With Boltzmann equation in r2SCAN, with V's mass set to 10, we obtain for Ga4V2O9 [C2/m] (temperature: 300, mass of: V, mass: 10.0) an average frequency-normalised phonon broadening at 300 K from Boltzmann transport in r2SCAN with a modified mass for one element of 1.24 %, a relative coherence contribution to the lattice thermal conductivity at 300 K (BTE, r2SCAN, one element's mass changed) of 4.33 %, a four-phonon contribution to the total scattering rate of heat-carrying phonons at 300 K with one element's mass modified (BTE, r2SCAN) of 4.5 % and a phonon MFP at 50% κ<sub>L</sub> accumulation at 300 K from the r2SCAN BTE with the atomic mass of one element modified of 108.8 nm.
Calculations on AcN [P6<sub>3</sub>mc] (temperature: 300, mass of: N, mass: 227.0) with Boltzmann equation in r2SCAN+rVV10, with N's mass set to 227 yield a Tr(κ<sub>ph</sub>)/3 at T = 300 K from the phonon Boltzmann equation at the r2SCAN level, with one atomic species assigned a different mass of 6.86 W m-1 K-1, a phonon thermal conductivity κ<sub>ph</sub> in the highest-κ direction at 300 K, from the Boltzmann equation with r2SCAN and a modified mass for one element of 7.98 W m-1 K-1, a κ<sub>lat</sub> along the lowest-conductivity axis (T = 300 K, BTE, r²SCAN, mass of one atomic species changed) of 6.31 W m-1 K-1, a κ<sub>L</sub>,max/κ<sub>L</sub>,min at 300 K (r²SCAN, BTE, mass of one element modified) of 1.26, a direction-averaged κ<sub>L</sub> at 300 K without isotope scattering (r2SCAN phonon BTE, modified atomic mass for one element) of 6.87 W m-1 K-1 and an average frequency-normalised phonon broadening at 300 K from Boltzmann transport in r2SCAN with a modified mass for one element of 1.31 %.
With r2SCAN+rVV10, we obtain for Sr3Se2S [Cc] a calculated bandgap of 3.13 eV.
Calculations on Al<sub>2</sub>Ca<sub>3</sub>O<sub>6</sub> [I4/mmm] with r2SCAN yield a first-step mass uptake from ice of 17.8 %.
With r2SCAN, we obtain for the (112) face of IrNiZr [Imma] (ISPIN = 1) an electron work function of 4.27 eV.
With strained cells' levels (r2SCAN, without spin-orbit coupling), we obtain for N<sub>3</sub>VZn<sub>2</sub> [Cmc2<sub>1</sub>] a hole deformation potential Ξ<sub>h</sub> of 1.1 eV.
With r2SCAN+rVV10, we obtain for the (001) face of Ba<sub>2</sub>O<sub>5</sub>Te [Pnma] a surface energy of 0.65 J m⁻².
With AMSET (on r2SCAN's bands), we obtain for ZrP2Se6 [R3] an electron mobility in the photodiode of 10.1 cm2/V·s and a μ<sub>p</sub> in the photodiode of 11.8 cm2/V·s.
Calculations on AlInO<sub>3</sub> [P6<sub>3</sub>/mmc] (temperature: 300) with Boltzmann equation in PET-MAD, on a structure that the potential relaxed and DFT didn't yield an average lattice thermal conductivity at 300 K from the Boltzmann transport equation with a machine-learned potential of 28.96 W m-1 K-1, a highest principal lattice thermal conductivity at 300 K from the Peierls–Boltzmann equation with a machine-learned force field of 31.61 W m-1 K-1, a LTC in the most thermally resistive direction at 300 K from the phonon Boltzmann equation with MLIP force constants of 23.66 W m-1 K-1, an anisotropy factor κ<sub>lat</sub>(max)/κ<sub>lat</sub>(min) at T = 300 K from the BTE with MLIP force constants of 1.34, a Tr(κ<sub>L</sub>)/3 of the isotope-pure crystal at 300 K from the phonon Boltzmann equation with an ML interatomic potential of 29.04 W m-1 K-1 and a mean relative phonon linewidth at 300 K (BTE, machine-learning potential) of 1.00 %.
Calculations on K3Zn2F7 [I4/mmm] with r2SCAN yield a lattice thermal conductivity along the most conductive direction at 300 K (BTE, r2SCAN) of 2.37 W m-1 K-1.
With r2SCAN, for the best-conducting or the mean polarisation, we obtain for ThCr2Si2-type As<sub>2</sub>Ni<sub>2</sub>Pr (remark: above a zero of ε1 at 2.43 eV that is too damped to count) a lowest plasmon energy for the electric field along the most conductive direction or averaged over directions of 17.01 eV.
Calculations on Sc3NiC4 [Immm] with r2SCAN yield a majority-minus-minority spin polarisation of the current of 0.00 %, a lowest intraband plasma frequency over all polarization directions of 1.62 eV, a largest principal plasma frequency of 3.33 eV, a ρλ figure of merit of 28.0 10⁻¹⁶ Ω m², a ρλ figure of merit along the optimum axis of 18.9 10⁻¹⁶ Ω m² and a ρλ along the worst axis of 60.2 10⁻¹⁶ Ω m².
Calculations on Al<sub>2</sub>CV<sub>3</sub> [P4<sub>1</sub>32] with r2SCAN yield a volume of 12.2 Å³/atom.
Calculations on orthorhombic CdP<sub>2</sub> with r2SCAN yield a D<sub>calc</sub> of 4.13 g cm⁻³, a decomposition energy ΔE<sub>d</sub> (compound minus competing phases) of -45 meV/atom and a cohesive energy of 2.82 eV atom⁻¹. In the lab, it shows a density of 4.19 g/cm³ (α, single crystal, directly measured density).
Calculations on LaAuTl2 [I4/mmm] with anisotropic Eliashberg theory in PBEsol yield a T<sub>c</sub> obtained by solving the anisotropic Eliashberg equations of 2.4 K.
With r2SCAN, we obtain for HgLu<sub>2</sub>O<sub>4</sub> [P-3m1] an incompressibility of 131 GPa.
Calculations on S<sub>2</sub>SeY<sub>2</sub> [Pnma] with vdW-DF-cx yield a D<sub>calc</sub> of 4.85 g cm⁻³ and a decomposition energy ΔE<sub>d</sub> (compound minus competing phases) of 14 meV/atom.
Calculations on GeO<sub>4</sub>Ti [I4<sub>1</sub>md] with an independent-particle absorption spectrum (r2SCAN, shifted to HSE06's gap) yield a calculated absorption onset relative to the band gap of 0.82 eV, a birefringence at a wavelength of 589 nm of 0.141 and an index of refraction n for 589 nm light of 2.28.
Calculations on the (001) surface of La2ThS5 [Pnma] with r2SCAN yield a surface energy of 0.54 J m⁻².
With PBEsol with the coupling to phonons, we obtain for Hf<sub>2</sub>N<sub>3</sub>Sc [P-3m1] a Sommerfeld coefficient of 5.39 mJ/(mol K²).
With r2SCAN, we obtain for B<sub>4</sub>Mn<sub>2</sub>Mo [Immm] a color coordinate difference a* − b* of -1.7.
Calculations on the (102) surface of Sr2CuGa3 [Fmmm] with r2SCAN yield an electron work function of 3.31 eV.
With r2SCAN, we obtain for the (151) face of Cr<sub>3</sub>Rh<sub>7</sub> [Amm2] a surface energy of 2.34 J m⁻².
Calculations on Zn2PN3 [Cmc21] with r2SCAN yield a lattice thermal conductivity along the most conductive direction at 300 K (BTE, r2SCAN) of 33.59 W m-1 K-1 and a lattice thermal conductivity enhancement on isotopic purification at 300 K (r2SCAN) of 4.7 %.